C₃TaTi₂ (space group #62) / DFT-r2SCAN / cell volume per atom 10.5 Å³ per atom
ordered Ge₀.₂₅Si₀.₇₅ (space group #115) / DFT-HSE06 / formation energy from the elements 0.01 eV per atom
NiInF6 (space group P-1), gap: G0W0, wavelength: 193, period: 100, width: 30, height: 150 / r2SCAN with the gap of VASP's G₀W₀@r2SCAN, with independent particles / film RI at 193 nm 1.98 / imaginary part of the film's refractive index at 193 nm 0.53
γ-Cu₃S₃Sb / an optimally tuned hybrid with spin-orbit coupling / calculated bandgap energy 2.07 eV [experimental value: Cu3S3Sb (I-43m): band gap = 1.0 eV (approximate)]